Computed values

- Si₂GeSn (space group No. 156), under uniaxial strain of +0.75% in the [112̄0] direction: DFT-r2SCAN E_strained − E_unstrained 0.466 meV atom⁻¹, σ_uniaxial (tensile > 0) 0.891 GPa
- Na3SbS3 (space group R3c), at 6 GPa: GLLB-SC orientationally averaged effective hole mass (harmonic average) 0.665 m0
- MgSc₂HfO₆ (space group No. 44): DFT-r2SCAN volume per atom 11.9 Å³/atom
- Ga₃NAs₂ (space group No. 156): DFT (LDA) incompressibility 90 GPa